First-principles data

compound  functional  calculated Eg [eV]
scheelite-type SrMoO4  DFT (LDA)  3.69